Simulation summary

Calculations on AuCu3-type In3Y (r2SCAN-relaxed structure) with r2SCAN with spin–orbit coupling + Boltzmann transport with a constant mean free path (remark: the same calculation in r2SCAN missed its lab check) yield a 295 K ordinary Hall coeff. (low field, − for electrons, + for holes) of -0.791 ×10⁻¹⁰ m³/C.
Calculations on La3Pd4Si4 in Immm (r2SCAN structure, axes a < b < c) with r2SCAN with spin–orbit coupling + Boltzmann transport with a constant mean free path (remark: the same calculation in r2SCAN missed its lab check; so anisotropic that a polycrystal's value can lie far from the mean) yield a low-field ordinary Hall constant at 295 K for a field applied along the a direction (positive if hole-like) of 3.83 ×10⁻¹⁰ m³/C, an ordinary Hall coefficient R0 at 295 K in a weak field parallel to b (negative for electron-like carriers) of 0.986 ×10⁻¹⁰ m³/C, an ordinary weak-field Hall coefficient at 295 K with the field along the c axis (negative for electron-like carriers) of -0.861 ×10⁻¹⁰ m³/C and a directional mean of the ordinary Hall coefficient for ωcτ ≪ 1 at 295 K (RH < 0 for electrons) of 1.32 ×10⁻¹⁰ m³/C.
Calculations on 1T-titanium(IV) telluride in P-3m1, trigonal (r2SCAN-relaxed structure) with HSE06 + Boltzmann transport with a constant relaxation time (remark: the same calculation in r2SCAN missed its lab check on Hall coefficients for a constant mean free path; without dispersion, so weakly bound layers or chains may lie too far apart; the lattice has imaginary phonons at 295 K in one or more functionals; the mean Hall coefficient's sign depends on the scattering that is assumed; so anisotropic that a polycrystal's value can lie far from the mean) yield a low-field ordinary Hall constant at 295 K for a field applied along the a direction (positive if hole-like) of -29.2 ×10⁻¹⁰ m³/C, an ordinary weak-field Hall coefficient at 295 K with the field along the c axis (negative for electron-like carriers) of 41.0 ×10⁻¹⁰ m³/C and a directional mean of the ordinary Hall coefficient for ωcτ ≪ 1 at 295 K (RH < 0 for electrons) of -5.82 ×10⁻¹⁰ m³/C.
Calculations on trigonal niobium subcarbide in P-3m1, trigonal (r2SCAN-relaxed structure) with r2SCAN with spin–orbit coupling + Boltzmann transport with a constant mean free path (remark: the same calculation in r2SCAN missed its lab check; the lattice has imaginary phonons at 295 K in one or more functionals) yield a low-field ordinary Hall constant at 295 K for a field applied along the a direction (positive if hole-like) of -20.4 ×10⁻¹⁰ m³/C, an ordinary weak-field Hall coefficient at 295 K with the field along the c axis (negative for electron-like carriers) of -17.9 ×10⁻¹⁰ m³/C and a directional mean of the ordinary Hall coefficient for ωcτ ≪ 1 at 295 K (RH < 0 for electrons) of -19.6 ×10⁻¹⁰ m³/C.
Calculations on tetragonal ZnZr2 in I4/mmm, tetragonal with RPBE + Boltzmann transport with electron-phonon scattering (remark: the same calculation in r2SCAN missed its lab check on Hall coefficients for a constant mean free path; the lattice has imaginary phonons at 295 K in one or more functionals) yield a low-field ordinary Hall constant at 295 K for a field applied along the a direction (positive if hole-like) of -1.56 ×10⁻¹⁰ m³/C, an ordinary weak-field Hall coefficient at 295 K with the field along the c axis (negative for electron-like carriers) of -2.08 ×10⁻¹⁰ m³/C, a directional mean of the ordinary Hall coefficient for ωcτ ≪ 1 at 295 K (RH < 0 for electrons) of -1.73 ×10⁻¹⁰ m³/C and a 295 K Hall mobility calculated from directional means (phonon scattering only) of 3.1 cm2/V·s.
With PBEsol + Boltzmann transport with a constant relaxation time, we obtain for tetragonal Al4La in I4/mmm, tetragonal (r2SCAN-relaxed structure) (remark: the same calculation in r2SCAN missed its lab check on Hall coefficients for a constant mean free path) a low-field ordinary Hall constant at 295 K for a field applied along the a direction (positive if hole-like) of 2.47 ×10⁻¹⁰ m³/C, an ordinary weak-field Hall coefficient at 295 K with the field along the c axis (negative for electron-like carriers) of 5.20 ×10⁻¹⁰ m³/C and a directional mean of the ordinary Hall coefficient for ωcτ ≪ 1 at 295 K (RH < 0 for electrons) of 3.38 ×10⁻¹⁰ m³/C.
Calculations on orthorhombic MoYC2 in Pnma, orthorhombic (crystal structure from r2SCAN, cell edges b, a, c in order of increasing length) with PBEsol + Boltzmann transport with a constant relaxation time (remark: the same calculation in r2SCAN missed its lab check on Hall coefficients for a constant mean free path; the mean Hall coefficient's sign depends on the scattering that is assumed) yield a low-field ordinary Hall constant at 295 K for a field applied along the a direction (positive if hole-like) of 4.17 ×10⁻¹⁰ m³/C, an ordinary Hall coefficient R0 at 295 K in a weak field parallel to b (negative for electron-like carriers) of -3.06 ×10⁻¹⁰ m³/C, an ordinary weak-field Hall coefficient at 295 K with the field along the c axis (negative for electron-like carriers) of 7.66 ×10⁻¹⁰ m³/C and a directional mean of the ordinary Hall coefficient for ωcτ ≪ 1 at 295 K (RH < 0 for electrons) of 2.92 ×10⁻¹⁰ m³/C.
Calculations on tetragonal CdPt5P in P4/mmm, tetragonal (r2SCAN-relaxed structure) with HSE06 + Boltzmann transport with a constant mean free path (remark: the same calculation in r2SCAN missed its lab check; a component's sign depends on the scattering that is assumed) yield a low-field ordinary Hall constant at 295 K for a field applied along the a direction (positive if hole-like) of 4.47 ×10⁻¹⁰ m³/C, an ordinary weak-field Hall coefficient at 295 K with the field along the c axis (negative for electron-like carriers) of 2.46 ×10⁻¹⁰ m³/C and a directional mean of the ordinary Hall coefficient for ωcτ ≪ 1 at 295 K (RH < 0 for electrons) of 3.80 ×10⁻¹⁰ m³/C.
With LAK + Boltzmann transport with a constant mean free path, we obtain for ScHCl in R-3m (r2SCAN structure) (remark: the same calculation in r2SCAN missed its lab check; without dispersion, so weakly bound layers or chains may lie too far apart; a component's sign depends on the scattering that is assumed; so anisotropic that a polycrystal's value can lie far from the mean; numerically unsure, as it hardly conducts in one direction) a low-field ordinary Hall constant at 295 K for a field applied along the a direction (positive if hole-like) of -109 ×10⁻¹⁰ m³/C, an ordinary weak-field Hall coefficient at 295 K with the field along the c axis (negative for electron-like carriers) of -24.4 ×10⁻¹⁰ m³/C and a directional mean of the ordinary Hall coefficient for ωcτ ≪ 1 at 295 K (RH < 0 for electrons) of -81.0 ×10⁻¹⁰ m³/C.
With LAK + Boltzmann transport with a constant mean free path, we obtain for CaCu5-type Pt5Sr (r2SCAN-relaxed structure) (remark: the same calculation in r2SCAN missed its lab check; the mean Hall coefficient's sign depends on the scattering that is assumed) a low-field ordinary Hall constant at 295 K for a field applied along the a direction (positive if hole-like) of -2.40 ×10⁻¹⁰ m³/C, an ordinary weak-field Hall coefficient at 295 K with the field along the c axis (negative for electron-like carriers) of -0.065 ×10⁻¹⁰ m³/C and a directional mean of the ordinary Hall coefficient for ωcτ ≪ 1 at 295 K (RH < 0 for electrons) of -1.62 ×10⁻¹⁰ m³/C.
Calculations on Ca5Ir in Pnma (r2SCAN structure, axes c < a < b) with r2SCAN + Boltzmann transport with a constant relaxation time (remark: this method missed its lab check on Hall coefficients for a constant mean free path) yield a low-field ordinary Hall constant at 295 K for a field applied along the a direction (positive if hole-like) of -11.2 ×10⁻¹⁰ m³/C, an ordinary Hall coefficient R0 at 295 K in a weak field parallel to b (negative for electron-like carriers) of -4.35 ×10⁻¹⁰ m³/C, an ordinary weak-field Hall coefficient at 295 K with the field along the c axis (negative for electron-like carriers) of -7.24 ×10⁻¹⁰ m³/C and a directional mean of the ordinary Hall coefficient for ωcτ ≪ 1 at 295 K (RH < 0 for electrons) of -7.60 ×10⁻¹⁰ m³/C.
With PBEsol + Boltzmann transport with a constant mean free path, we obtain for VRh3 in Pm-3m (r2SCAN structure) (remark: the same calculation in r2SCAN missed its lab check) a 295 K ordinary Hall coeff. (low field, − for electrons, + for holes) of 0.846 ×10⁻¹⁰ m³/C.
With HSE06 + Boltzmann transport with a constant relaxation time, we obtain for Na3Hg2 in P42/mnm (r2SCAN structure) (remark: the same calculation in r2SCAN missed its lab check on Hall coefficients for a constant mean free path; so anisotropic that a polycrystal's value can lie far from the mean) a low-field ordinary Hall constant at 295 K for a field applied along the a direction (positive if hole-like) of 0.485 ×10⁻¹⁰ m³/C, an ordinary weak-field Hall coefficient at 295 K with the field along the c axis (negative for electron-like carriers) of -12.9 ×10⁻¹⁰ m³/C and a directional mean of the ordinary Hall coefficient for ωcτ ≪ 1 at 295 K (RH < 0 for electrons) of -3.98 ×10⁻¹⁰ m³/C.
Calculations on orthorhombic Cd4Cu7As in Pnnm, orthorhombic (geometry optimized at the r²SCAN level, axis convention c < a < b) with r2SCAN + Boltzmann transport with a constant mean free path (remark: this method missed its lab check; a component's sign depends on the scattering that is assumed; the bands' parts of the mean Hall coefficient nearly cancel, so unequal scattering could change even its sign) yield a low-field ordinary Hall constant at 295 K for a field applied along the a direction (positive if hole-like) of 0.170 ×10⁻¹⁰ m³/C, an ordinary Hall coefficient R0 at 295 K in a weak field parallel to b (negative for electron-like carriers) of -0.173 ×10⁻¹⁰ m³/C, an ordinary weak-field Hall coefficient at 295 K with the field along the c axis (negative for electron-like carriers) of 1.65 ×10⁻¹⁰ m³/C and a directional mean of the ordinary Hall coefficient for ωcτ ≪ 1 at 295 K (RH < 0 for electrons) of 0.548 ×10⁻¹⁰ m³/C.
Calculations on cubic Pb3Lu in Pm-3m, cubic with r2SCAN + Boltzmann transport with electron-phonon scattering (remark: this method missed its lab check on Hall coefficients for a constant mean free path; the phonons aren't converged) yield a 295 K ordinary Hall coeff. (low field, − for electrons, + for holes) of 0.687 ×10⁻¹⁰ m³/C and a Hall mobility limited by electron-phonon scattering at T = 295 K of 2.2 cm2/V·s.
With LAK + Boltzmann transport with a constant mean free path, we obtain for hexagonal Bi5HfLa3 in P6_3/mcm, hexagonal (r2SCAN-relaxed structure) (remark: the same calculation in r2SCAN missed its lab check; without dispersion, so weakly bound layers or chains may lie too far apart; so anisotropic that a polycrystal's value can lie far from the mean) a low-field ordinary Hall constant at 295 K for a field applied along the a direction (positive if hole-like) of 13.4 ×10⁻¹⁰ m³/C, an ordinary weak-field Hall coefficient at 295 K with the field along the c axis (negative for electron-like carriers) of -21.7 ×10⁻¹⁰ m³/C and a directional mean of the ordinary Hall coefficient for ωcτ ≪ 1 at 295 K (RH < 0 for electrons) of 1.72 ×10⁻¹⁰ m³/C.